Simulation summary

Calculations on TaWTiRu in F-43m with DFT-PBEsol yield a C44 of 72.96 GPa, a Poisson's ratio from the Hill-averaged bulk and shear moduli of 0.347, an isotropic aggregate V<sub>P</sub> of 5.086 km/s, a transverse sound velocity v<sub>t</sub> of the polycrystalline aggregate of 2.462 km/s and a Debye temperature Θ<sub>D</sub> from the average sound velocity of 331.9 K. With DFT-PBEsol, we obtain for ordered InAs<sub>0.875</sub>Sb<sub>0.125</sub> in P-4m2, no. 115 a C44 of 33.21 GPa, a Poisson's ratio from the Hill-averaged bulk and shear moduli of 0.299, an empirical-model Hv of 3.760 GPa, an isotropic aggregate V<sub>P</sub> of 3.937 km/s, a transverse sound velocity v<sub>t</sub> of the polycrystalline aggregate of 2.107 km/s and a Debye temperature Θ<sub>D</sub> from the average sound velocity of 228.2 K. Calculations on ScAlB<sub>4</sub> in P6/mmm, no. 191 (superlattice with a 1 + 1 repeat) with PET-OMat-S (machine-learned potential) yield a C44 of 59.65 GPa, a Poisson's ratio from the Hill-averaged bulk and shear moduli of 0.210, an isotropic aggregate V<sub>P</sub> of 10.39 km/s, a transverse sound velocity v<sub>t</sub> of the polycrystalline aggregate of 6.294 km/s and a Debye temperature Θ<sub>D</sub> from the average sound velocity of 989.4 K. With PET-OMat-S (machine-learned potential), we obtain for YLuV<sub>2</sub>O<sub>8</sub> in I-4, no. 82 a C44 of 52.59 GPa, a Poisson's ratio from the Hill-averaged bulk and shear moduli of 0.326, an isotropic aggregate V<sub>P</sub> of 6.185 km/s, a transverse sound velocity v<sub>t</sub> of the polycrystalline aggregate of 3.144 km/s and a Debye temperature Θ<sub>D</sub> from the average sound velocity of 459.9 K. Calculations on RbAlSbH in P3m1 with SevenNet-0+D3(BJ) (machine-learned potential) yield a C44 of 12.46 GPa, a Poisson's ratio from the Hill-averaged bulk and shear moduli of 0.319, an isotropic aggregate V<sub>P</sub> of 3.455 km/s, a transverse sound velocity v<sub>t</sub> of the polycrystalline aggregate of 1.780 km/s and a Debye temperature Θ<sub>D</sub> from the average sound velocity of 198.3 K. Calculations on ScSiTe<sub>3</sub> in P-31m, no. 162 with PET-OMat-S+D3(BJ) (machine-learned potential) yield a C44 of 15.70 GPa and a Poisson's ratio from the Hill-averaged bulk and shear moduli of 0.206. With MACE-MPA-0 (machine-learned potential), we obtain for In<sub>2</sub>AlNSb<sub>2</sub> in I-4m2, no. 119 (remark: doubtful: the cell is unstable against strain in DFT) a C44 of 27.97 GPa, a Poisson's ratio from the Hill-averaged bulk and shear moduli of 0.357, an empirical-model Hv of 2.889 GPa, an isotropic aggregate V<sub>P</sub> of 3.979 km/s, a transverse sound velocity v<sub>t</sub> of the polycrystalline aggregate of 1.875 km/s and a Debye temperature Θ<sub>D</sub> from the average sound velocity of 211.7 K. Calculations on ordered Cd<sub>0.5</sub>Zn<sub>0.5</sub>Se<sub>0.25</sub>Te<sub>0.75</sub> in R3m, no. 160 with PET-OMAD-S (machine-learned potential) yield a C44 of 16.16 GPa, a Poisson's ratio from the Hill-averaged bulk and shear moduli of 0.329, an isotropic aggregate V<sub>P</sub> of 3.481 km/s, a transverse sound velocity v<sub>t</sub> of the polycrystalline aggregate of 1.758 km/s and a Debye temperature Θ<sub>D</sub> from the average sound velocity of 189.7 K. With SevenNet-0 (machine-learned potential), we obtain for ZrTa3O6 in R-3 a C44 of 47.24 GPa, a maximum zone-centre phonon frequency ω<sub>max</sub> of the modelled cell of 628.9 cm⁻¹, a Poisson's ratio from the Hill-averaged bulk and shear moduli of 0.340, an isotropic aggregate V<sub>P</sub> of 4.431 km/s, a transverse sound velocity v<sub>t</sub> of the polycrystalline aggregate of 2.181 km/s and a Debye temperature Θ<sub>D</sub> from the average sound velocity of 300.6 K. With PET-OMAD-S (machine-learned potential), we obtain for Ru3AgCu2 in P4/mmm a C44 of 88.04 GPa, a Poisson's ratio from the Hill-averaged bulk and shear moduli of 0.386, an isotropic aggregate V<sub>P</sub> of 5.019 km/s, a transverse sound velocity v<sub>t</sub> of the polycrystalline aggregate of 2.160 km/s and a Debye temperature Θ<sub>D</sub> from the average sound velocity of 306.1 K. Calculations on Ba2PdAgC in P4/mmm with MACE-MPA-0 (machine-learned potential) yield a C44 of 9.35 GPa, a Poisson's ratio from the Hill-averaged bulk and shear moduli of 0.311, an isotropic aggregate V<sub>P</sub> of 3.322 km/s, a transverse sound velocity v<sub>t</sub> of the polycrystalline aggregate of 1.738 km/s and a Debye temperature Θ<sub>D</sub> from the average sound velocity of 189.3 K. Calculations on SrHgAsH in P3m1, no. 156 with MACE-MPA-0+D3(BJ) (machine-learned potential) yield a C44 of 34.68 GPa, a Poisson's ratio from the Hill-averaged bulk and shear moduli of 0.269, an isotropic aggregate V<sub>P</sub> of 3.461 km/s, a transverse sound velocity v<sub>t</sub> of the polycrystalline aggregate of 1.944 km/s and a Debye temperature Θ<sub>D</sub> from the average sound velocity of 234.2 K. With PET-MAD-S 1.6 (machine-learned potential), we obtain for Ge<sub>5</sub>HfN<sub>8</sub> in R-3m, no. 166 a C44 of 140.0 GPa, a Poisson's ratio from the Hill-averaged bulk and shear moduli of 0.227, an isotropic aggregate V<sub>P</sub> of 7.614 km/s, a transverse sound velocity v<sub>t</sub> of the polycrystalline aggregate of 4.524 km/s and a Debye temperature Θ<sub>D</sub> from the average sound velocity of 681.4 K. Calculations on BaSrZnGe in R3m, no. 160 with PET-OMat-S (machine-learned potential) yield a C44 of 0.94 GPa, a Poisson's ratio from the Hill-averaged bulk and shear moduli of 0.339, an isotropic aggregate V<sub>P</sub> of 2.720 km/s, a transverse sound velocity v<sub>t</sub> of the polycrystalline aggregate of 1.343 km/s and a Debye temperature Θ<sub>D</sub> from the average sound velocity of 136.2 K. With PET-OMat-S (machine-learned potential), we obtain for TiAlN<sub>2</sub> in I4<sub>1</sub>/amd, no. 141 a C44 of 154.2 GPa, a Poisson's ratio from the Hill-averaged bulk and shear moduli of 0.230, an isotropic aggregate V<sub>P</sub> of 9.895 km/s, a transverse sound velocity v<sub>t</sub> of the polycrystalline aggregate of 5.862 km/s and a Debye temperature Θ<sub>D</sub> from the average sound velocity of 925.0 K. With PET-OMat-S (machine-learned potential), we obtain for Ru4GeSi3 in R3 a C44 of 74.81 GPa, a Poisson's ratio from the Hill-averaged bulk and shear moduli of 0.307, an isotropic aggregate V<sub>P</sub> of 5.890 km/s, a transverse sound velocity v<sub>t</sub> of the polycrystalline aggregate of 3.110 km/s and a Debye temperature Θ<sub>D</sub> from the average sound velocity of 433.6 K. With DFT-PBEsol, we obtain for LiHfPtAl in F-43m a C44 of 116.0 GPa, a Poisson's ratio from the Hill-averaged bulk and shear moduli of 0.260, an isotropic aggregate V<sub>P</sub> of 4.867 km/s, a transverse sound velocity v<sub>t</sub> of the polycrystalline aggregate of 2.773 km/s and a Debye temperature Θ<sub>D</sub> from the average sound velocity of 369.6 K. Calculations on BeHg3Te4 in P-4m2 with PET-MAD-S 1.6 (machine-learned potential) yield a C44 of 22.86 GPa, a Poisson's ratio from the Hill-averaged bulk and shear moduli of 0.332, an isotropic aggregate V<sub>P</sub> of 2.986 km/s, a transverse sound velocity v<sub>t</sub> of the polycrystalline aggregate of 1.496 km/s and a Debye temperature Θ<sub>D</sub> from the average sound velocity of 157.5 K. With DFT-PBEsol, we obtain for NaCuSe in P6<sub>3</sub>/mmc, no. 194 a C44 of 14.00 GPa, a Poisson's ratio from the Hill-averaged bulk and shear moduli of 0.277, an isotropic aggregate V<sub>P</sub> of 3.997 km/s, a transverse sound velocity v<sub>t</sub> of the polycrystalline aggregate of 2.220 km/s and a Debye temperature Θ<sub>D</sub> from the average sound velocity of 272.4 K. With PET-OMAD-S (machine-learned potential), we obtain for Ge7S5Se2 in R-3m a C44 of 59.86 GPa, a Poisson's ratio from the Hill-averaged bulk and shear moduli of 0.276, an isotropic aggregate V<sub>P</sub> of 4.858 km/s, a transverse sound velocity v<sub>t</sub> of the polycrystalline aggregate of 2.701 km/s and a Debye temperature Θ<sub>D</sub> from the average sound velocity of 331.5 K. Calculations on ZnY<sub>2</sub>ScC in P4/mmm, no. 123 with PET-MAD-S 1.6 (machine-learned potential) yield a C44 of 49.46 GPa, a Poisson's ratio from the Hill-averaged bulk and shear moduli of 0.228, an isotropic aggregate V<sub>P</sub> of 5.724 km/s, a transverse sound velocity v<sub>t</sub> of the polycrystalline aggregate of 3.397 km/s and a Debye temperature Θ<sub>D</sub> from the average sound velocity of 402.8 K. With SevenNet-l3i5 (machine-learned potential), we obtain for Hf<sub>2</sub>Ta<sub>2</sub>CN<sub>3</sub> in P3m1, no. 156 a C44 of 121.2 GPa, a Poisson's ratio from the Hill-averaged bulk and shear moduli of 0.318, an isotropic aggregate V<sub>P</sub> of 5.916 km/s, a transverse sound velocity v<sub>t</sub> of the polycrystalline aggregate of 3.054 km/s and a Debye temperature Θ<sub>D</sub> from the average sound velocity of 451.2 K. Calculations on Na<sub>2</sub>AgRhCl<sub>6</sub> in R3, no. 146 with PET-OMat-S+D3(BJ) (machine-learned potential) (remark: doubtful: it relaxed to a cell whose proportions differ from the given one's by over 8%) yield a C44 of 7.53 GPa, a Poisson's ratio from the Hill-averaged bulk and shear moduli of 0.340, an isotropic aggregate V<sub>P</sub> of 3.182 km/s, a transverse sound velocity v<sub>t</sub> of the polycrystalline aggregate of 1.568 km/s and a Debye temperature Θ<sub>D</sub> from the average sound velocity of 183.2 K. Calculations on ReK₂RbO₄ in I4̄ with SevenNet-0 (machine-learned potential) yield a C44 of 6.36 GPa, a Poisson's ratio from the Hill-averaged bulk and shear moduli of 0.365, an isotropic aggregate V<sub>P</sub> of 3.314 km/s, a transverse sound velocity v<sub>t</sub> of the polycrystalline aggregate of 1.526 km/s and a Debye temperature Θ<sub>D</sub> from the average sound velocity of 186.0 K.